{"formula": "BaPtGa intermetallic", "sg": "#198", "case": "(001) facet, 3.4 Å thick film", "xc": "r2SCAN meta-GGA", "surface energy [J/m2]": 0.8}
{"formula": "Ta2NbMo8 intermetallic", "sg": "#12", "case": "(100) facet, 7.8 Å thick film", "xc": "HSE12s", "remark": "doubtful: it includes the strain energy of another functional's geometry", "surface energy [J/m2]": 3.7}
{"formula": "Y2C", "sg": "Fd-3m", "case": "(001) surface, 12.8 Å film", "xc": "MACE-MPA-0 (machine-learned potential)", "surface energy [J/m2]": 0.9}
{"formula": "InGaS2Se(010) surface", "sg": "#8", "case": "3.8 Å thick film", "xc": "r²SCAN+SOC", "remark": "doubtful: it includes the strain energy of another functional's geometry", "surface energy [J/m2]": 0.3}
{"formula": "CoNiCu2 intermetallic", "sg": "#166", "case": "(11-20) facet, 4.9 Å thick film", "xc": "HISS", "remark": "doubtful: it includes the strain energy of another functional's geometry", "surface energy [J/m2]": 1.5}
{"formula": "hafnium manganese phosphide (HfMn2P2)", "sg": "#139", "case": "(100) facet, 5.7 Å thick film", "xc": "PET-OMat-S (machine-learned potential)", "surface energy [J/m2]": 2.2}
{"formula": "Sr2IrAuIn4 intermetallic", "sg": "#38", "case": "(010) facet, 11.2 Å thick film", "xc": "BEEF-vdW", "remark": "doubtful: it includes the strain energy of another functional's geometry", "surface energy [J/m2]": 0.8}
{"formula": "Pb6STe5", "sg": "P-3m1", "case": "(10-10) surface, 11.7 Å film", "xc": "GGA-PBEsol", "surface energy [J/m2]": 0.4}